DFT results

Calculations on KUO2S [P4mm] with DFT (r2SCAN) yield a quadrupole coupling size (O) of 1.39 MHz, a highest NQR line (O) of 0.391 MHz, a field gradient Vzz (S) of 4.28 ×10²¹ V/m², a field gradient's asymmetry (S) of 0.00, a quadrupole coupling size (S) of 7.18 MHz and a highest NQR line (S) of 3.59 MHz.
With r2SCAN+rVV10, we obtain for NaLiHfTe3 [P21/m] a quadrupole coupling size (Li) of 0.033 MHz, a highest NQR line (Li) of 0.017 MHz, a field gradient Vzz (Hf) of -4.82 ×10²¹ V/m², a field gradient's asymmetry (Hf) of 0.24, a quadrupole coupling size (Hf) of 393 MHz and a highest NQR line (Hf) of 83.7 MHz.
With DFT (r2SCAN), we obtain for Mg2BaN2 [I4/mmm] a quadrupole coupling size (Mg) of 7.36 MHz, a highest NQR line (Mg) of 2.21 MHz, a field gradient Vzz (N) of 0.58 ×10²¹ V/m², a field gradient's asymmetry (N) of 0.00, a quadrupole coupling size (N) of 0.285 MHz and a highest NQR line (N) of 0.214 MHz.
With DFT (r2SCAN), we obtain for GdTaC2 [R-3m] a quadrupole coupling size (Ta) of 589 MHz, a highest NQR line (Ta) of 126 MHz, a field gradient Vzz (C) of 0.08 ×10²¹ V/m² and a field gradient's asymmetry (C) of 0.00.
With DFT (r2SCAN), we obtain for Bi2GdLi2Na [P-3m1] a quadrupole coupling size (Li) of 0.046 MHz, a highest NQR line (Li) of 0.023 MHz, a field gradient Vzz (Gd) of -1.36 ×10²¹ V/m², a field gradient's asymmetry (Gd) of 0.07, a quadrupole coupling size (Gd) of 41.7 MHz and a highest NQR line (Gd) of 20.9 MHz.
With r2SCAN+rVV10, we obtain for InTl3Sb2Se6 [C2/m] a quadrupole coupling size (Sb) of 4.01 MHz and a highest NQR line (Sb) of 1.14 MHz.
Calculations on Sr2CaMg2 [P4/mbm] with DFT (r2SCAN) yield a quadrupole coupling size (Ca) of 1.18 MHz, a highest NQR line (Ca) of 0.252 MHz, a field gradient Vzz (Mg) of -0.32 ×10²¹ V/m², a field gradient's asymmetry (Mg) of 0.99, a quadrupole coupling size (Mg) of 1.55 MHz and a highest NQR line (Mg) of 0.410 MHz.
Calculations on InPt2Zr2Sb [I-42d] with DFT (r2SCAN) yield a quadrupole coupling size (In) of 11.2 MHz, a highest NQR line (In) of 1.86 MHz, a field gradient Vzz (Sb) of 1.86 ×10²¹ V/m², a field gradient's asymmetry (Sb) of 0.00, a quadrupole coupling size (Sb) of 24.4 MHz and a highest NQR line (Sb) of 7.33 MHz.
With DFT (r2SCAN), we obtain for PdCuSb4 [P21/c] a quadrupole coupling size (Cu) of 5.28 MHz and a highest NQR line (Cu) of 2.67 MHz.
With r2SCAN+rVV10, we obtain for C15HF11N2O2 [Cmc2_1] a quadrupole coupling size (O) of 9.24 MHz, a highest NQR line (O) of 2.77 MHz, a field gradient Vzz (N) of -9.65 ×10²¹ V/m², a field gradient's asymmetry (N) of 0.20, a quadrupole coupling size (N) of 4.77 MHz and a highest NQR line (N) of 3.81 MHz.
With DFT (r2SCAN), we obtain for InCo4Ge6 [I-42m] a quadrupole coupling size (In) of 231 MHz and a highest NQR line (In) of 38.4 MHz.
With DFT (r2SCAN), we obtain for Ga2Cu5La [Immm] a quadrupole coupling size (Ga) of 22.6 MHz and a highest NQR line (Ga) of 11.3 MHz.
With DFT (r2SCAN), we obtain for GaCuPd4P [P4/mmm] a quadrupole coupling size (Ga) of 9.86 MHz, a highest NQR line (Ga) of 4.93 MHz, a field gradient Vzz (P) of 1.48 ×10²¹ V/m² and a field gradient's asymmetry (P) of 0.00.
With DFT (r2SCAN), we obtain for V2LaGe2 [I4/mmm] a quadrupole coupling size (V) of 0.167 MHz, a highest NQR line (V) of 0.036 MHz, a field gradient Vzz (Ge) of 10.9 ×10²¹ V/m², a field gradient's asymmetry (Ge) of 0.00, a quadrupole coupling size (Ge) of 51.5 MHz and a highest NQR line (Ge) of 8.59 MHz.
Calculations on Rb2Cu3PdF12 [R-3m] with r2SCAN+U yield a quadrupole coupling size (Cu) of 114 MHz and a highest NQR line (Cu) of 57.2 MHz.
With DFT (r2SCAN), we obtain for RuNiVGe [I-4m2] a quadrupole coupling size (Ni) of 3.49 MHz, a highest NQR line (Ni) of 1.74 MHz, a field gradient Vzz (Ru) of -0.32 ×10²¹ V/m², a field gradient's asymmetry (Ru) of 0.00, a quadrupole coupling size (Ru) of 3.56 MHz and a highest NQR line (Ru) of 1.07 MHz.
With DFT (r2SCAN), we obtain for Ti5Ge2As2 [Cmce] a quadrupole coupling size (As) of 35.9 MHz and a highest NQR line (As) of 19.4 MHz.
With DFT (r2SCAN), we obtain for CuCeGeH [P-3m1] a quadrupole coupling size (Ge) of 34.7 MHz, a highest NQR line (Ge) of 5.78 MHz, a field gradient Vzz (H) of 0.21 ×10²¹ V/m², a field gradient's asymmetry (H) of 0.02, a quadrupole coupling size (H) of 0.015 MHz and a highest NQR line (H) of 0.011 MHz.
Calculations on CuBiRbCl6 [C2] with r2SCAN+U+rVV10 yield a quadrupole coupling size (Bi) of 160 MHz, a highest NQR line (Bi) of 25.7 MHz, a field gradient Vzz (Cu) of -16.0 ×10²¹ V/m², a field gradient's asymmetry (Cu) of 0.02, a quadrupole coupling size (Cu) of 85.1 MHz and a highest NQR line (Cu) of 42.6 MHz.
Calculations on Cu2CeLaO2Te2 [P4mm] with DFT (r2SCAN) yield a quadrupole coupling size (Cu) of 3.04 MHz, a highest NQR line (Cu) of 1.59 MHz, a field gradient Vzz (O) of 0.31 ×10²¹ V/m², a field gradient's asymmetry (O) of 0.56, a quadrupole coupling size (O) of 0.192 MHz and a highest NQR line (O) of 0.055 MHz.
With DFT (r2SCAN), we obtain for PuScHgO6 [P-31c] a quadrupole coupling size (O) of 3.15 MHz and a highest NQR line (O) of 0.884 MHz.
Calculations on TaSr2N3 [Cmc2_1] with DFT (r2SCAN) yield a quadrupole coupling size (Ta) of 1476 MHz and a highest NQR line (Ta) of 310 MHz.
With DFT (r2SCAN), we obtain for IrSrB [Cmce] a quadrupole coupling size (B) of 1.95 MHz and a highest NQR line (B) of 1.12 MHz.
With DFT (r2SCAN), we obtain for SrPdPtSn2 [I-4m2] a quadrupole coupling size (Pd) of 27.9 MHz, a highest NQR line (Pd) of 8.36 MHz, a field gradient Vzz (Sn) of 9.94 ×10²¹ V/m² and a field gradient's asymmetry (Sn) of 0.33.